With r2SCAN meta-GGA, we obtain for CrFe4Pd [F-43m, cubic] a logarithmic derivative of the magnetic moment with respect to volume of 0.66 and a bulk modulus of 146 GPa.
With r2SCAN meta-GGA, we obtain for BaSrMnZn2As2O2 [I4mm, tetragonal] a logarithmic derivative of the magnetic moment with respect to volume of 0.11 and a bulk modulus of 67.8 GPa.
With r2SCAN meta-GGA, we obtain for Cu3CrTe3S [R3m, rhombohedral] a logarithmic derivative of the magnetic moment with respect to volume of -0.37 and a bulk modulus of 33.7 GPa.
With r2SCAN+U, we obtain for VSb3(PO4)6 [R3] a logarithmic derivative of the magnetic moment with respect to volume of 0.00 and a bulk modulus of 71.5 GPa.